Calculated properties

formula & case & functional & remark & result \\
\hline
a free-standing (110) film of 5 cation layers cut from polar orthorhombic (Pmn21) HfO2 & indexed on a 3.4 × 5.1 × 3.8 Å cell, with 4 H2O taken up on each face per 47 Å² cell & r2SCAN+rVV10 & not checked against measurements & change from the bulk in the spacing between cation layers 1 and 2 (counted from the surface, mean of both faces) -0.6 %; change from the bulk in the spacing between cation layers 2 and 3 (counted from the surface, mean of both faces) 0.1 % \\
unsupported (111) nanosheet comprising 8 cationic layers of orthorhombic Pca21-ZrO2 & polar axis [001], adsorbed species: OH⁻ (positive face) and H⁺ (negative face), 1 each per 46 Å² & r2SCAN+rVV10 & not checked against measurements & change from the bulk in the spacing between cation layers 1 and 2 (counted from the polarization's positive face) 0.3 %; change from the bulk in the spacing between cation layers 2 and 3 (counted from the polarization's positive face) -0.3 %; change from the bulk in the spacing between cation layers 3 and 4 (counted from the polarization's positive face) -0.1 %; change from the bulk in the spacing between cation layers 4 and 5 (counted from the polarization's positive face) 0.0 %; change from the bulk in the spacing between cation layers 5 and 6 (counted from the polarization's positive face) 0.0 %; change from the bulk in the spacing between cation layers 6 and 7 (counted from the polarization's positive face) 0.2 % \\
free-standing (001) slab of tetragonal (P42/nmc) Hf0.5Zr0.5O2 with 12 cation layers & pristine surface, alternating planes of hafnium and zirconium, indexed using lattice parameters 3.6, 3.6 and 5.2 Å & r2SCAN+rVV10 & this method missed its lab check & change from the bulk in the spacing between cation layers 1 and 2 (counted from the surface, mean of both faces) 1.7 %; change from the bulk in the spacing between cation layers 2 and 3 (counted from the surface, mean of both faces) 0.7 %; change from the bulk in the spacing between cation layers 3 and 4 (counted from the surface, mean of both faces) 0.2 %; change from the bulk in the spacing between cation layers 4 and 5 (counted from the surface, mean of both faces) 0.0 %; change from the bulk in the spacing between cation layers 5 and 6 (counted from the surface, mean of both faces) 0.0 %; change from the bulk in the spacing between cation layers 6 and 7 (counted from the surface, mean of both faces) 0.0 % \\